According to r²SCAN+rVV10, triclinic C30H28N2O14Zn3 (P-1) has an average net Bader charge per N atom of -1.33 e, an average net Bader charge per H atom of 0.16 e, an average net Bader charge per Zn atom of 1.42 e, an average net Bader charge per C atom of 0.39 e and an average net Bader charge per O atom of -1.26 e.
At the r²SCAN+rVV10 level, monoclinic YNpCl6 (C2) shows an average net Bader charge per Y atom of 2.17 e, an average net Bader charge per Np atom of 2.10 e and an average net Bader charge per Cl atom of -0.71 e.
At the r²SCAN+rVV10 level, triclinic C16H14O2S (P-1) shows an average net Bader charge per C atom of 0.05 e, an average net Bader charge per H atom of 0.10 e, an average net Bader charge per O atom of -1.21 e and an average net Bader charge per S atom of 0.13 e.
According to DFT (r2SCAN), tetragonal YCu2Au4 (I4/mmm) has an average net Bader charge per Y atom of 1.89 e, an average net Bader charge per Cu atom of 0.29 e and an average net Bader charge per Au atom of -0.62 e.
According to DFT (r2SCAN), tetragonal SrPd2GaAl (P4/nmm) has an average net Bader charge per Sr atom of 1.41 e, an average net Bader charge per Pd atom of -1.53 e, an average net Bader charge per Ga atom of 0.17 e and an average net Bader charge per Al atom of 1.49 e.
According to DFT (r2SCAN), tetragonal Pd15CuIn4 (P4/mmm) has an average net Bader charge per Pd atom of -0.25 e, an average net Bader charge per Cu atom of 0.31 e and an average net Bader charge per In atom of 0.85 e.
According to DFT (r2SCAN), defect chalcopyrite cadmium thioaluminate has an average net Bader charge per Cd atom of 0.96 e, an average net Bader charge per Al atom of 2.35 e and an average net Bader charge per S atom of -1.41 e.
According to DFT (r2SCAN), monoclinic Ag2Mo3O10 (C2/m) has an average net Bader charge per Ag atom of 0.78 e, an average net Bader charge per Mo atom of 2.82 e and an average net Bader charge per O atom of -1.00 e.
According to r²SCAN+rVV10, tetragonal NpTe2 (P4/nmm) has an average net Bader charge per Np atom of 1.62 e and an average net Bader charge per Te atom of -0.81 e.
At the r²SCAN+U level, monoclinic CaW2O6 (C2/m) shows an average net Bader charge per Ca atom of 1.68 e, an average net Bader charge per W atom of 2.86 e and an average net Bader charge per O atom of -1.23 e.
According to r²SCAN+rVV10, rhombohedral Rb3NaPa3Se8 (R-3m) has an average net Bader charge per Rb atom of 0.81 e, an average net Bader charge per Na atom of 0.85 e, an average net Bader charge per Pa atom of 2.11 e and an average net Bader charge per Se atom of -1.20 e.
At the r²SCAN+rVV10 level, C12H18 (R-3) shows an average net Bader charge per C atom of -0.03 e and an average net Bader charge per H atom of 0.02 e.
According to DFT (r2SCAN), tetragonal CoZn (P4/nmm) has an average net Bader charge per Co atom of -0.05 e and an average net Bader charge per Zn atom of 0.05 e.
According to DFT (r2SCAN), CaCoPdSi2 (I-4m2) has an average net Bader charge per Ca atom of 1.40 e, an average net Bader charge per Co atom of -0.24 e, an average net Bader charge per Pd atom of -1.07 e and an average net Bader charge per Si atom of -0.04 e.
At the DFT (r2SCAN) level, tetragonal WPtAu (P4/nmm) shows an average net Bader charge per W atom of 0.56 e, an average net Bader charge per Pt atom of -0.52 e and an average net Bader charge per Au atom of -0.04 e.
According to DFT (r2SCAN), rhombohedral SrRh2IrGa4 (R-3m) has an average net Bader charge per Sr atom of 1.36 e, an average net Bader charge per Rh atom of -0.84 e, an average net Bader charge per Ir atom of -0.99 e and an average net Bader charge per Ga atom of 0.33 e.
At the r²SCAN+rVV10 level, orthorhombic FeTa2S5 (Cmcm) shows an average net Bader charge per Fe atom of 0.57 e, an average net Bader charge per Ta atom of 1.99 e and an average net Bader charge per S atom of -0.91 e.
At the DFT (r2SCAN) level, monoclinic CaMg3Zn3 (P21/m) shows an average net Bader charge per Ca atom of 1.29 e, an average net Bader charge per Mg atom of 0.74 e and an average net Bader charge per Zn atom of -1.15 e.
According to DFT (r2SCAN), SrPdGeSi2 (I4mm) has an average net Bader charge per Sr atom of 1.39 e, an average net Bader charge per Pd atom of -1.09 e, an average net Bader charge per Ge atom of -0.51 e and an average net Bader charge per Si atom of 0.11 e.
At the r²SCAN+rVV10 level, Ag5Te3 (I4/mcm) shows an average net Bader charge per Ag atom of 0.13 e and an average net Bader charge per Te atom of -0.22 e.
At the DFT (r2SCAN) level, Ba2Zn4GeSi3 (P-4m2) shows an average net Bader charge per Ba atom of 1.22 e, an average net Bader charge per Zn atom of 0.06 e, an average net Bader charge per Ge atom of -0.49 e and an average net Bader charge per Si atom of -0.73 e.
At the DFT (r2SCAN) level, triclinic Y3CoAg (P-1) shows an average net Bader charge per Y atom of 1.30 e, an average net Bader charge per Co atom of -2.11 e and an average net Bader charge per Ag atom of -1.78 e.
According to r²SCAN+rVV10, tetragonal PbAcO2Cl (I4mm) has an average net Bader charge per Pb atom of 1.29 e, an average net Bader charge per Ac atom of 2.23 e, an average net Bader charge per O atom of -1.35 e and an average net Bader charge per Cl atom of -0.83 e.
According to r²SCAN+rVV10, orthorhombic Pa2O2Cl5 (Cmmm) has an average net Bader charge per Pa atom of 2.76 e, an average net Bader charge per O atom of -1.16 e and an average net Bader charge per Cl atom of -0.64 e.